DFT results

- Y4O in #221, Hf_Y (12-fold site), 1 out of 32: PBEsol D(E) averaged from about 0.4 eV below to about 0.4 eV above EF 1.110 states/eV per atom
- Sc3TaCo4 in #123, Pt_Co (8-fold site), 1 out of 16: r2SCAN D(E) averaged from about 0.4 eV below to about 0.4 eV above EF 0.441 states/eV per atom, spin polarization near EF 61.81 %, total spin moment per cell 9.754 μ_B, maximum local spin moment 1.361 μ_B
- MoAl5 in #167, Bi_Mo, 1 out of 8: HSE06 D(E) averaged from about 0.4 eV below to about 0.4 eV above EF 0.289 states/eV per atom
- USeTe in Pnma: HSE06 D(E) averaged from about 0.4 eV below to about 0.4 eV above EF 0.116 states/eV per atom, spin polarization near EF 51.19 %, maximum local spin moment 1.971 μ_B
- Y2FePt3Ge4 in P-4m2, Ir substituting for Pt (4-fold site), 1 in 12: PBEsol D(E) averaged from about 0.4 eV below to about 0.4 eV above EF 0.529 states/eV per atom
- La2YSb2 in #127, neutral V_La, 30-atom host supercell: r²SCAN+SOC D(E) averaged from about 0.4 eV below to about 0.4 eV above EF 0.738 states/eV per atom
- La2Pd4GeAs3 in C222: HSE12s D(E) averaged from about 0.4 eV below to about 0.4 eV above EF 0.337 states/eV per atom
- ScAlGe in #129: HSE06 D(E) averaged from about 0.4 eV below to about 0.4 eV above EF 0.402 states/eV per atom
- Zr2Ta3Ge4 in P21/c: HSE06 D(E) averaged from about 0.4 eV below to about 0.4 eV above EF 0.299 states/eV per atom
- YNi3Cu2 in P6/mmm: r2SCAN D(E) averaged from about 0.4 eV below to about 0.4 eV above EF 0.745 states/eV per atom
- K8Na3Tl13 in R-3m, Ba substituting for K (12-fold site), 1 in 8: r2SCAN D(E) averaged from about 0.4 eV below to about 0.4 eV above EF 0.245 states/eV per atom
- Hf3TaAl2C2 in #156, Sc_Hf (site 2 of 3), 1 out of 12: PBEsol D(E) averaged from about 0.4 eV below to about 0.4 eV above EF 0.356 states/eV per atom
- ZrMoCN in #143: AM05 D(E) averaged from about 0.4 eV below to about 0.4 eV above EF 0.466 states/eV per atom
- NiPtSe4 in #1: HSE06 D(E) averaged from about 0.4 eV below to about 0.4 eV above EF 0.277 states/eV per atom
- Hf2Ta3Mo3C8 in #1, neutral Ta_Hf (site 1 of 2), 32-atom host supercell: optB88-vdW (remark: doubtful: the cells may differ in a second way, such as a distortion that only some of them made, so their differences needn't come from the stated change) D(E) averaged from about 0.4 eV below to about 0.4 eV above EF 0.288 states/eV per atom
- TiAlPt10P2 in #139: HSE06 D(E) averaged from about 0.4 eV below to about 0.4 eV above EF 0.297 states/eV per atom
- Sr2AgGa4Ge3 in #21, As_Ge (4-fold site), 1 out of 9: PBEsol D(E) averaged from about 0.4 eV below to about 0.4 eV above EF 0.323 states/eV per atom
- PtPd9Ag2 in P4/mmm: HSE06 D(E) averaged from about 0.4 eV below to about 0.4 eV above EF 0.937 states/eV per atom
- Ca2Ni3P4 in #115, neutral V_Ni (site 3 of 3), 36-atom host supercell: HSE06 D(E) averaged from about 0.4 eV below to about 0.4 eV above EF 0.342 states/eV per atom
- Y5Zr3N8 in #166, neutral V_Zr, 32-atom host supercell: LDA D(E) averaged from about 0.4 eV below to about 0.4 eV above EF 0.122 states/eV per atom
- Ta7W5 in #65, neutral Ta_W (next to 8 Ta), 24-atom host supercell: PBEsol D(E) averaged from about 0.4 eV below to about 0.4 eV above EF 0.852 states/eV per atom
- PtTe in #166, Se_Pt, 1 out of 14: HSE06 D(E) averaged from about 0.4 eV below to about 0.4 eV above EF 0.374 states/eV per atom
- MnCo4In in F-43m: HSE06 D(E) averaged from about 0.4 eV below to about 0.4 eV above EF 0.287 states/eV per atom, spin polarization near EF -18.82 %, maximum local spin moment 4.116 μ_B
- ordered Zr0.25Ti0.75Se2 in #164: GFN1-xTB (tight binding) (remark: doubtful: it relaxed to a cell whose proportions differ from the given one's by over 8%) D(E) averaged from about 0.4 eV below to about 0.4 eV above EF 1.595 states/eV per atom, maximum phonon frequency at Γ (simulation cell) 249.9 1/cm
- Ir4CuAuZn6 in C2/m: HSE06 D(E) averaged from about 0.4 eV below to about 0.4 eV above EF 0.159 states/eV per atom, G_VRH 82.95 GPa, Young's modulus E in the Hill approximation 216.5 GPa, maximum phonon frequency at Γ (simulation cell) 248.4 1/cm, polycrystalline Poisson's ratio ν (Hill average) 0.305, vL (polycrystal) 4.559 km/s
- MgPt6Bi in P4/mmm, neutral Mg interstitial, 32-atom cell: r2SCAN D(E) averaged from about 0.4 eV below to about 0.4 eV above EF 0.457 states/eV per atom
- Mo5WGe6Si6 in #38: PBEsol D(E) averaged from about 0.4 eV below to about 0.4 eV above EF 0.182 states/eV per atom, ΔE_mix vs. Fmm2 WGeSi and Fmm2 MoGeSi -0.878 meV atom⁻¹
- Ca2Zn3Ga4Sn in #115: AM05 D(E) averaged from about 0.4 eV below to about 0.4 eV above EF 0.265 states/eV per atom
- Mg6Sc6ZrTi2 in #69: mBEEF D(E) averaged from about 0.4 eV below to about 0.4 eV above EF 0.834 states/eV per atom
- CaAuBi in F-43m, Ag substituting for Ca, 1 in 8: SOGGA D(E) averaged from about 0.4 eV below to about 0.4 eV above EF 0.163 states/eV per atom
- Sr3TaTi2O9 in #164, neutral V_O (next to 2 Ti), 30-atom host supercell: SOGGA D(E) averaged from about 0.4 eV below to about 0.4 eV above EF 0.309 states/eV per atom
- YSc2Pt9 in #123, neutral V_Pt (site 3 of 4), 24-atom host supercell: HSE06 D(E) averaged from about 0.4 eV below to about 0.4 eV above EF 0.532 states/eV per atom